Task: estimate the r2SCAN meta-GGA result for intermetallic YNbAl (space group P4/nmm).
Answer: bare Drude plasma energy 3.59 eV, smallest principal Drude plasma energy ħω_p 2.00 eV, ħω of the lowest plasmon 6.70 eV, solar absorptance αs (opaque) 44 %, luminous transmittance of a 10 nm thick film 27 % and spectral width of the indefinite-permittivity range 0.00 eV

Q: What does r2SCAN meta-GGA give for intermetallic Ni₆GaAl₂ (space group P3̄m1)?
A: The bare Drude plasma energy is 4.60 eV, the smallest principal Drude plasma energy ħω_p is 4.46 eV, the ħω of the lowest plasmon is 16.26 eV, the Q_LSP (−ε′/ε″) at 633 nm is 0.48, the solar absorptance αs (opaque) is 38 % and the luminous transmittance of a 10 nm thick film is 33 %.